Calculated properties

[hybrid DFT (HSE06)] Al3In5Sb8 (Cm): mean distance from the Sb site to its 4 nearest neighbours = 2.773 Å
[DFT (r2SCAN)] Al2GaN2Sb (P2_1): mean distance from the Sb site to its 4 nearest neighbours = 2.649 Å
[DFT (r2SCAN)] InGaSbAs (Pm): mean distance from the Sb site to its 4 nearest neighbours = 2.708 Å
[DFT (r2SCAN)] Zn2Ge2P3Sb (C2): mean distance from the Sb site to its 4 nearest neighbours = 2.588 Å